Computed values

1. C18H16N2O6 [P-1, No. 2]: r2SCAN+rVV10 closest H–O contact distance 1.00 Å, closest C–H contact distance 1.08 Å, closest C–O contact distance 1.24 Å, closest C–N contact distance 1.33 Å, C–C nearest-neighbor distance 1.38 Å
2. Sn2Au3Si [C2/c, No. 15]: r2SCAN V/N 22.8 Å³ per atom
3. YbCmSe3 [Cmcm, No. 63]: r2SCAN+rVV10 ⟨q_Bader⟩(Yb) 1.74 e, ⟨q_Bader⟩(Cm) 1.78 e, ⟨q_Bader⟩(Se) -1.17 e
4. HfAsH [P-6m2, No. 187]: r2SCAN electric field gradient (EFG) V_zz at hafnium nuclei -3.22 ×10²¹ V/m², η_Q(Hf) 0.00, abs(C_Q) for Hf 262 MHz, highest NQR transition frequency for Hf 56.2 MHz, electric field gradient (EFG) V_zz at arsenic nuclei 1.90 ×10²¹ V/m², η_Q(As) 0.00
5. β-silver gallium oxide: r2SCAN shifted to the HSE06 gap zero-frequency electronic refractive index 2.03, high-frequency dielectric constant 4.13, n(589 nm) 2.26, optical anisotropy Δn in the long-wavelength limit 0.018, birefringence Δn at 589 nm 0.145, direct absorption onset at α = 1 μm⁻¹ 1.96 eV
6. NaCuSc2Cl8 [P-1]: r2SCAN+rVV10 V/N 24.0 Å³ per atom
7. NiAuZn3 [P21/m]: r2SCAN V/N 13.8 Å³ per atom
8. AlNaRb2Cl6 [Fm-3m, No. 225]: r2SCAN+rVV10 ⟨q_Bader⟩(Rb) 0.88 e, ⟨q_Bader⟩(Na) 0.88 e, ⟨q_Bader⟩(Al) 2.48 e, ⟨q_Bader⟩(Cl) -0.85 e
9. InCu3Y2 [Fmmm, No. 69]: r2SCAN hyperbolic window width 0.00 eV, average interband ε₂ between 800 and 2500 nm 36
10. ZnMg3CsAs3 [Pmm2, No. 25]: r2SCAN+rVV10 convex hull distance ΔE_hull 6 meV/atom, cohesive energy E_c 2.86 eV/atom, ρ_calc 4.04 g/cm³
11. AgBiSeF2 [Cmcm]: r2SCAN effective mass of electrons 0.49 m_e
12. Ni6La6P17 [I-43m, No. 217]: r2SCAN ħω_p 1.59 eV, Fermi velocity v_F (rms) 2.85 ×10⁵ m/s, ρλ 58.1 ×10⁻¹⁶ Ω m²
13. SnMgAsP [Cc, No. 9]: r2SCAN+rVV10 average volume of magnesium atoms by Bader partitioning 7.0 Å^3, average volume of tin atoms by Bader partitioning 23.5 Å^3, average volume of arsenic atoms by Bader partitioning 37.8 Å^3, average volume of phosphorus atoms by Bader partitioning 35.8 Å^3
14. ZrTi2Ga [P2/m]: r2SCAN imaginary part of the interband dielectric function at 0.5 eV 57, imaginary part of the interband dielectric function at 0.75 eV 57, imaginary part of the interband dielectric function at 1 eV 38, imaginary part of the interband dielectric function at 1.25 eV 32, imaginary part of the interband dielectric function at 1.5 eV 25, imaginary part of the interband dielectric function at 2 eV 23
15. cesium hexafluorozirconate [P-3m1, No. 164]: r2SCAN E_form -3.69 eV/atom
16. BiZr2Sc2Sb [I4mm, No. 107]: r2SCAN σ_abs/V for a small spherical nanoparticle in water at λ = 400–700 nm 15 μm²/μm³, σ_abs/V for a small spherical nanoparticle in water at λ = 700–1350 nm 7.1 μm²/μm³
17. Ga2CuIr2CoTi2 [P-4m2, No. 115]: r2SCAN V/N 13.8 Å³ per atom
18. In3Pt [Cmcm, No. 63]: r2SCAN E_form -0.41 eV/atom
19. Au4Zr [I4/m, No. 87]: r2SCAN hyperbolic window width 0.00 eV, average interband ε₂ between 800 and 2500 nm 29
20. Pt3AgZn4 [Pmmm]: r2SCAN imaginary part of the interband dielectric function at 0.5 eV 69, imaginary part of the interband dielectric function at 0.75 eV 34, imaginary part of the interband dielectric function at 1 eV 16, imaginary part of the interband dielectric function at 1.25 eV 11, imaginary part of the interband dielectric function at 1.5 eV 10, imaginary part of the interband dielectric function at 2 eV 9.3
21. Pd2BiSe3 [P-3m1, No. 164]: r2SCAN compression modulus 58 GPa
22. ScTl2NaI6 [R3, No. 146]: r2SCAN+rVV10 calculated minimum vertical band gap in the presence of SOC 2.26 eV
23. Ba3Ge2N2 [P2_1/m, No. 11]: r2SCAN+rVV10 (remark: metallic, and in good metals electrons carry most of the heat) Wiedemann–Franz estimate of the electron thermal conductivity in r2SCAN at 300 K 11 W m-1 K-1, ratio of bulk to shear moduli (K/G) 1.94, longitudinal elastic wave velocity (v_l) 3.81 km s⁻¹, transverse sound velocity 2.11 km s⁻¹, average acoustic velocity 2.35 km s⁻¹, Debye temperature 237 K, minimum lattice contribution to the thermal conductivity 0.51 W m-1 K-1
24. Mo3W2Ta [P4/mmm, No. 123]: r2SCAN perceptual lightness L* 78, CIELAB red-green coordinate a* 3, b* (CIELAB color) -1, chroma in the CIE L*a*b* colour space 4